Computed values

With transition-state theory on rev-vdW-DF2 on r²SCAN+rVV10 geometries, we obtain for Br (one atom) on suspended graphene containing a divacancy (remark: not checked against measurements; bonds of the sheet break open; the atom probably desorbs more easily than it passes; rough, by a factor of ten or more; no tunnelling) a decadic logarithm of the rate coefficient in s⁻¹ for surmounting the through-sheet barrier from the landing site at 25 °C of -27.1 and a decadic logarithm of the rate coefficient in s⁻¹ for surmounting the through-sheet barrier from the landing site at 400 °C of -5.5.